Zr3SnTe8 [P63mc], neutral Sn interstitial, 24-atom cell, from the pure elements; SevenNet-l3i5 (machine-learned potential); defect formation energy -1.01 eV
tetragonal TiScP [P4/nmm], neutral nitrogen interstitial (Nᵢ), 48-atom cell, from the pure elements; MACE-MPA-0 (machine-learned potential); defect formation energy -1.39 eV
trigonal Pt₇Rh₄Ru [P3̄m1], substitutional copper impurity at the platinum site (CuPt) (site 1 of 4), 14.3% Cu; HSE; density of states within about 0.4 eV of the Fermi level 1.038 states/eV per atom
rhombohedral AlPd₂Sc₄ [R3̄m]; r²SCAN; lattice constant a 4.672 Å; lattice constant c 22.28 Å; density 4.963 g/cm³; mean distance to the nearest neighbour 2.794 Å; shortest distance between two atoms 2.749 Å
monoclinic Zn₃Hg₃SeTe₅ [Pm], substitutional cadmium impurity at the mercury site (CdHg) (site 2 of 3), 1 in 6; r2SCAN+D3(BJ)-ATM; substitution energy -0.71 eV
Hf5Ru4Co [P4/mmm]; GGA-PBEsol; volume 16.2 Å³/atom
tetragonal AlW₆Ta [P4/mmm], substitutional zinc impurity at the aluminum site (ZnAl), 1 in 4; r2SCAN+D3(BJ)-ATM; substitution energy 1.06 eV
hexagonal Co₆MgP₄ [P6̄m2], substitutional sulfur impurity at the phosphorus site (SP) (9-fold site), 1 in 12; HSE; density of states within about 0.4 eV of the Fermi level 0.382 states/eV per atom
trigonal AlNiPdHf [P3̄m1]; r²SCAN; energy of formation -0.74 eV/atom
tetragonal Zn₂AgZr [P4/mmm], substitutional copper impurity at the zinc site (CuZn), 1 in 16; r2SCAN+SOC; substitution energy 0.43 eV
tetragonal Rh₃Ir [I4/mmm], (100) slab, 3.8 Å film; MS-B86bl; work function 4.99 eV
tetragonal SnNi₂Tb₂ [P4/mbm]; r²SCAN; net moment 2.48 μB/atom
Hf3Zr2TiN6 [P-3m1], O substituting for N (site 2 of 3), 1 in 24; r²SCAN; lattice constant a 3.184 Å; lattice constant c 15.64 Å; mean distance from the doped site to its 6 nearest neighbours 2.342 Å; change in volume per atom 0.086 %
Zr3Fe2Ir [P4/mmm]; PBEsol+DMFT; largest lasting moment of a d shell in the paramagnet 0.562 μB; largest instantaneous moment of a d shell 1.764 μB
D019 Ir₃W; BEEF-vdW; density of states within about 0.4 eV of the Fermi level 0.579 states/eV per atom
InSc₂S, (112̄0) slab, about 9 Å thick (on the ordered crystal's own axes); HSEsol; work function 2.86 eV
tetragonal CoRhTa₄ [P4/mcc], substitutional aluminum impurity at the cobalt site (AlCo), 1 in 4; r2SCAN+rVV10; substitution energy 0.61 eV
rhombohedral PbHgO₃ [R3̄], (112̄0) slab, 8.7 Å film; MS1; ionization energy 6.47 eV
tetragonal GaAg₂SrSi [I4mm], (100) slab, 8.9 Å film; HISS (remark: doubtful: it includes the strain energy of another functional's geometry); surface energy 0.87 J/m2
NbPt3 [Pmmn], (100) surface, 9.1 Å film; r²SCAN; mean distance to the nearest neighbour 2.690 Å; distance between the film's outermost nuclei 6.951 Å; shortest distance between two atoms 2.631 Å
Sc15Mo3N17F [P1]; TM; density of states within about 0.4 eV of the Fermi level 0.332 states/eV per atom
monoclinic Ag₂Pt₇La₃ [C2/m], neutral silver vacancy defect (VAg), 36-atom cell; r²SCAN; density of states within about 0.4 eV of the Fermi level 0.505 states/eV per atom
Ca6AuAg [I4/mmm]; GGA-PBEsol; lowest optical phonon at the zone centre (negative if imaginary) 47.02 cm⁻¹
NiCdF₄, (010) slab, about 10 Å thick ({110} on the underlying tetragonal axes), with H for the outermost F; HSE (remark: doubtful); ionization energy 5.68 eV